* Ga3 In5 Se4 Te4 in Cm, no. 8, neutral Va_In defect (site 5 of 5), 48-atom cell, from the pure elements: r²SCAN+D3(BJ) formation energy 3.48 eV